Calculations on the reaction MoCl4* + H2 → MoHCl3* + HCl on methylated a-SiO$_{2}$ (SiOCH model, 2.8 Si-CH$_{3}$/nm², 1.4 OH/nm²) after the reaction O-H* + MoCl$_{5}$ → O-MoCl$_{4}$* + HCl (1.45 nm² cell, gas at 10 Pa) with transition-state theory on r2SCAN+rVV10 (remark: not checked against measurements; from a constrained structure, not a true saddle; one patch of a glass that a learned potential made; the reference surface relaxed to a lower form; the slab may have a lower form; with estimated vibrations) yield an Arrhenius activation energy of the reaction from the adsorbed state at 250 °C of 0.74 eV, a log10 of the pre-exponential factor for the reaction from the adsorbed state in s⁻¹ at 250 °C of 10.7, a decadic logarithm of the rate coefficient in s⁻¹ for reaction out of the adsorbed state at 250 °C of 3.6 and a log10 γ (γ = reaction probability per collision) at 250 °C of -8.9.

With transition-state theory on r2SCAN+rVV10, we obtain for the reaction N-H* + Hf(OtBu)4 → N-Hf(OtBu)3* + tBuOH (Hf(OtBu)4 = tetrakis(tert-butoxo)hafnium) at a full inhibitor layer of acetic acid (bound by AcOH + NH2* → C2H3O2* + NH3; 4.3 per nm²) on non-crystalline Si$_{3}$N$_{4}$ with 4.3 surface NH$_{2}$ and 4.3 surface NH per square nanometer (1.16 nm² cell, gas at 10 Pa) (remark: not checked against measurements; crowded by its periodic images; from a constrained structure, not a true saddle; its edge-sharing tetrahedra may be unusually reactive; one patch of a glass that a learned potential made; the slab has a lower form; with estimated vibrations) an Arrhenius activation energy of the reaction from the adsorbed state at 250 °C of 2.41 eV, a log10 of the pre-exponential factor for the reaction from the adsorbed state in s⁻¹ at 250 °C of 10.0 and a decadic logarithm of the rate coefficient in s⁻¹ for reaction out of the adsorbed state at 250 °C of -13.2.